First-principles data

Formula & Symmetry & Case & Functional & Cell volume per atom [Å³/atom] \\
\hline
Nb-Fe-Ru compound Nb$_6$FeRu & #200 & - & DFT (PBEsol) & 16.2 \\
Hf-Fe compound HfFe$_5$ & #216 & biaxially strained by +2% in the (001) plane & PET-OMat-S (machine-learned potential) & 13.2 \\
GaAl$_4$N$_2$As$_3$ & #119 & pressure: 3 GPa & r²SCAN+D3(BJ) & 16.2 \\
lithium gold fluoride LiAu$_2$F$_4$ & #227 & - & DFT-LDA & 13.5 \\
magnesium cyanamide (MgCN$_2$) & #166 & uniaxial strain ε = -3% along [0001] & rev-vdW-DF2 & 10.8 \\
nitrosyl chloride (NOCl) & #62 & pressure: 3 GPa & rVV10 & 15.5 \\
Au-Sn-Bi compound Au$_2$SnBi & #187 & P-6m2-type order, 50% pairs of dissimilar atoms & DFT (r2SCAN) & 24.5 \\
SnGe4Se3Te2 & I4mm & -1% biaxial strain in the (110) plane & MACE-MPA-0 (machine-learned potential) & 25.7 \\